Computed values

LAK gives N_O (site 3 of 3) in HfSn3O8 [C2/m] (12.5% N) a net spin magnetization integrated over the cell of 1 μ_B and a largest single-site spin moment (m_max) of 0.653 μ_B.
optB88-vdW gives a 2D form of Hf2ZrSe4Te2 [C2/m] (1 layer) (remark: doubtful) a N(E) within ~0.2 eV of EF of 0.121 states/eV per atom.